Crystal, Symmetry, Case, Theory, Remark, Result
SnGe₂STe₂, Pm, "P replacing S (P_S) (next to 4 Ge and 2 Sn), substitution level 1/4", HSE06 hybrid DFT, -, calculated largest gap near EF 0.595 eV; calculated energy gap between occupied and unoccupied states 0.000 eV
RbKAuBr₄, Pmmm, -, PET-OMAD-S (machine-learned potential), -, mean atomic volume 34.5 A^3/atom
RhCu₃, I4/mmm, "Fe replacing Cu (Fe_Cu) (site 1 of 2), substitution level 1/24", DFT (PBEsol), -, substitution energy 0.09 eV
Au₄In, C2/m, -, HSE03, -, DOS within ~0.4 eV of EF 0.251 states/eV per atom
BaNiGa2, Cmcm, "(001) surface, 10.6 Å film", r²SCAN+rVV10, -, DOS within ~0.2 eV of EF 0.614 states/eV per atom
Ca₂Cu₃AlGe₄, P-4m2, "neutral N interstitial defect (Nᵢ), 30-atom supercell, referenced to the pure elements", r2SCAN meta-GGA, -, formation energy E_f 1.06 eV
Fe₅Co₂Rh, I4/mmm, -, r2SCAN meta-GGA, -, mean atomic volume 12.0 A^3/atom
Ti₂Ru₃Ga, P-3m1, "neutral Ru vacancy defect (Vac_Ru) (next to 3 Ga and 5 Ti), supercell of 36 atoms", DFT (PBEsol), -, DOS within ~0.4 eV of EF 0.598 states/eV per atom
Y₆BS₅, C2/m, -, HISS, -, DOS within ~0.4 eV of EF 0.283 states/eV per atom
VAu, P2₁/m, -, HSE06 hybrid DFT, doubtful: it includes the strain energy of another functional's geometry, ΔEf 0.01 eV/atom
Sr2La2CoTe2O12, R-3, -, HSE06 hybrid DFT, doubtful: two programs disagree under PBEsol, largest local spin magnetic moment μ_spin 2.707 Bohr magnetons
Ti3Ga2N, P4132, "S substituting for N, 1 in 4", r²SCAN+SOC, -, DOS within ~0.4 eV of EF 0.597 states/eV per atom
Mo₂SSeTe₂, P1, "P replacing Se (P_Se), substitution level 1/6", PET-OMat-S (machine-learned potential), doubtful: it includes the strain energy of another functional's geometry, substitution energy 0.92 eV
TiSn₃S₄Te₄, C2/m, "neutral Te vacancy defect (Vac_Te) (next to 2 Sn, 1 Te and 1 Ti), 36-atom supercell, referenced to the pure elements", r2SCAN meta-GGA, -, formation energy E_f 0.47 eV
NiIn₆Bi₂, P-62m, "(10-10) facet, 20.6 Å thin film", DFT (PBEsol), "doubtful: the cells may differ in a second way, such as a distortion that only some of them made, so their differences needn't come from the stated change", surface formation energy 0.41 J/m^2
Zr₃Ti₂N₅, I4/mmm, "(110) facet, 8.9 Å thin film", HSE03, -, work function Φ 2.00 eV
Ba3GeO, Pnma, "(001) surface, 11.2 Å film", DFT (PBEsol), -, surface formation energy 0.46 J/m^2
Co₅Cu₂, Immm, "(100) facet, 4.9 Å thin film", AM05, doubtful, spin polarisation of the electronic states near the Fermi level -66.51 %
Cu2Te2O5Cl2, P-4, "S substituting for Cl, 25% S", HSE06 hybrid DFT, not the ground state; doubtful, calculated largest gap near EF 1.406 eV
RbK₂OsO₄, I-4m2, -, DFT (PBEsol), -, magnetic moment per atom 0.12 μB/atom
TiCoNi₂Al₄, P4/mmm, -, MS0, -, DOS within ~0.4 eV of EF 0.524 states/eV per atom
cubic double perovskite Sr₂AlTaO₆, -, -, DD-PBE0, -, calculated largest gap near EF 5.669 eV; calculated energy gap between occupied and unoccupied states 5.669 eV
Ba₃Cr₂S₆, R-3c, "Sr replacing Ba (Sr_Ba), substitution level 1/12", MACE-MPA-0 (machine-learned potential), not the ground state, substitution energy 0.17 eV
RbScS₂, R-3m, "(11-20) facet, 7.6 Å thin film", HISS, -, calculated bandgap energy 3.71 eV
Au₂BrI, P4₂cm, "ultrathin sheet, number of layers: 1", rVV10, -, CBM effective mass 1.35 m_0
NiSi, Pmmn, "Al replacing Ni (Al_Ni), substitution level 1/16", HSE06 hybrid DFT, -, DOS within ~0.4 eV of EF 0.275 states/eV per atom
HfNb₂Mo₈, C2/m, "(001) facet, 6.9 Å thin film", HSE06 hybrid DFT, doubtful: it includes the strain energy of another functional's geometry, surface formation energy 3.28 J/m^2
CdZn5S4Te2, P3m1, "As substituting for S (site 4 of 4), 1 in 16", r2SCAN meta-GGA, -, substitution energy 2.31 eV
Ag₂Al₂S₂TeSe, P1, -, HSE06 hybrid DFT, -, mean atomic volume 24.3 A^3/atom
BeGaAlSe₄, I-4, "Pb replacing Al (Pb_Al), substitution level 1/8", r²SCANh, -, calculated largest gap near EF 0.956 eV; largest local spin magnetic moment μ_spin 0.121 Bohr magnetons
Cu₆Zn₅Al, Cmmm, "(010) facet, 12.6 Å thin film", HSE06 hybrid DFT, doubtful: it includes the strain energy of another functional's geometry, surface formation energy 1.22 J/m^2
Eu₂PI, R-3m, "(11-20) facet, 6.4 Å thin film", r2SCAN meta-GGA, -, magnetic moment per atom 3.50 μB/atom